Calculated properties

- intermetallic CaZnPb (P63mc): DFT (r2SCAN) calculated energy gap including spin-orbit interaction 0.00 eV
- intermetallic Nb4AuIn (Cmmm): DFT (r2SCAN) calculated energy gap including spin-orbit interaction 0.00 eV